DFT results

According to a hydrogen-like model (on r²SCAN+rVV10's band mass), interstitial H in orthorhombic HgIn4Se3 [Pmn2_1, No. 31] (remark: a hydrogen-like estimate) has an ionisation energy of the defect's deepest level with respect to the closer band edge of 0.02 eV and an acceptor CTL w.r.t. VBM of 0.02 eV.